tetragonal CaRhIrSn2 in P4/nmm | r²SCAN | volume: 21.5 Å³/atom
rhombohedral SrMgAuAg in R3m | PET-OMAD-S (machine-learned potential) (remark: without LO-TO splitting) | highest zone-center phonon: 258 cm-1
tetragonal Pd3Au in I4/mmm, (100) surface plane, 5.9 Å film | r²SCAN+SOC | work function: 5.14 eV
rhombohedral MgSc4PtCu2 in R-3m, (10-10) surface plane, 6.7 Å film | r²SCAN | surface energy: 1.42 J/m2